Simulation summary

| compound | method | remark | nearest-neighbour distance to Cu at the preferred adsorption site [Å] | elevation above the unadsorbed surface's outermost atom at the energetically lowest site [Å] | Bader charge at the lowest-energy site [e] | adatom spin moment magnitude (Hirshfeld) at the preferred adsorption site [μB] |
|---|---|---|---|---|---|---|
| lone Cu adatom on an Pt-doped Cu(100) surface (1/4 of top-layer sites substituted) | r2SCAN+rVV10 | the added element's arrangement is assumed | 2.38 | 1.60 | 0.11 | 0.00 |